Calculated properties

Task: estimate the r²SCAN ΔSCF on r²SCAN+rVV10 geometries result for a C atom (bonded to H, O and C, and to O of the surface) of intact adsorbed MeCHO on hydroxyl-covered monoclinic HfO₂(1̄11) with OH densities of 2.3 nm⁻² (terminal) and 2.3 nm⁻² (bridging) (coverage 0.76 × 10¹⁴ cm⁻²) (remark: its lab check passed, but had no case like this; a bond of the surface opens).
Answer: C 1s core ionization energy (relative to the vacuum level of the surface with no adsorbate, calibrated using one experimental peak) 292.42 eV

Task: estimate the HSE06 on r²SCAN+rVV10 geometries result for a free-standing ZrO₂ slab (parent phase: monoclinic P21/c, orientation: (100), cation layers: 3) (bare surfaces) (remark: this method missed its lab check; the k-mesh can miss a band edge).
Answer: bulk-based ionization potential (IP) of the surface with higher E_vac 8.69 eV and E_vac − E_VBM(bulk) on the side with the lower vacuum level 7.45 eV